First-principles data

Crystal & Space group & System & Method & Remark & Substitution energy [eV] \\
\hline
P2Pd7SnTe2 & I4/mmm & Sb(Te) defect, 1 in 4 & mBEEF & doubtful: it includes the strain energy of another functional's geometry & 0.1 \\
Cr2Se3 & P-31c & Co(Cr) defect (site 2 of 3), 1 in 16 & DFT (r2SCAN) & - & 1.6 \\
As3CsRb & Fmmm & Sr(Cs) defect, 1 in 6 & hybrid DFT (HSE06) & doubtful: it includes the strain energy of another functional's geometry & 0.6 \\
La2LuScO6 & P-6m2 & F substituting for O (next to 3 Lu), 1 in 24 & SevenNet-0 (machine-learned potential) & doubtful: the cell, or its vacuum, may be too small for this result & 0.0 \\
CaMg8 & I4/mmm & Cd(Mg) defect (next to 1 Ca and 11 Mg), 1 in 24 & DFT (r2SCAN) & - & -0.3 \\
HfMgO6Y2 & R3 & Se(O) defect (site 1 of 2), 1 in 24 & WC & doubtful: it includes the strain energy of another functional's geometry & 5.4 \\
Cu2Se4SiZn & I-42m & In(Zn) defect, 1 in 4 & DFT (r2SCAN) & - & 1.3 \\
N6TiVW4 & Pm & C(N) defect (site 4 of 6), 1 in 12 & r2SCAN+rVV10 & - & 0.5 \\